DFT results

Q: What does r2SCAN on HSE06 geometries give for the Zn vacancy in ZnO (charge -1, spin 1/2, about Cs symmetry, nucleus: Zn with 4 O at 1.96 to 1.98 Å, 4.82 Å from the atom with the most spin, mean of 2 alike) (remark: the isotropic part lacks core polarization)?
A: The isotropic ⁶⁷Zn hyperfine coupling a is -3.45 MHz and the axial ⁶⁷Zn hyperfine coupling b (A∥ = a + 2b) is 0.41 MHz.

Task: estimate the hybrid DFT (HSE06) result for a vacancy of In next to a vacancy of O in InGaZnO4 [P2/m] (Ga and Zn ordered in rows, charge 0, spin 1/2, on the In site with 6 O at a mean 2.19 Å and the O site with 3 In and 1 Zn at a mean 2.12 Å, about Cs symmetry, nucleus: Zn with 5 O at 1.97 to 2.20 Å, 2.02 Å from the atom with the most spin) (remark: the isotropic part lacks core polarization).
Answer: isotropic ⁶⁷Zn hyperfine coupling a -17.5 MHz and axial ⁶⁷Zn hyperfine coupling b (A∥ = a + 2b) 1.99 MHz